formula	symmetry	method	result	measured
F3Sb	R3m	r2SCAN+D4	density 4.54 g/cm³; energy above competing phases 6 meV/atom	F3Sb (orthorhombic, Ama2): density 4.379 g/cm³ (294 K)
Hg3Mn2Se5	I-4m2	r2SCAN+rVV10	volume 27.1 Å³ per atom	-
K3AgCu2O6	P-1	r2SCAN+rVV10	shear modulus 30 GPa; Young's modulus 78 GPa	-
BaCrO3	P63/mmc	r2SCAN+U	largest atomic moment 1.74 μB; magnetisation 0.34 T; size of the spin polarisation at Fermi level 100 %; lead of parallel spins over the best other order 6 meV per magnetic atom	-
Br6Cs2GaSc	Fm-3m	r2SCAN+rVV10	net magnetic moment 0.00 μB per atom	-
Al4As7Li9	F-43m	r2SCAN meta-GGA	net magnetic moment 0.00 μB per atom	-
Ca2Fe2O5	Pmc21	r2SCAN+U	energy above competing phases 23 meV/atom	-
FeMgO2	C2/m	r2SCAN+U	largest atomic moment 3.40 μB; magnetisation 0.00 T; lead of parallel spins over the best other order -16.8 meV per magnetic atom	-
AlNi2Zn	P4/mmm	r2SCAN meta-GGA	net magnetic moment 0.00 μB per atom	-
AuLiLu2O4	R3m	HSE06 hybrid DFT	net magnetic moment 0.00 μB per atom	-
K3AsS4	I-43m	DD-RSH-CAM with spin-orbit coupling	computed excess of the least direct gap over the band gap by DD-RSH-CAM 0.00 eV	-
F3Sc	P63/mmc	r2SCAN+rVV10	net magnetic moment 0.00 μB per atom	-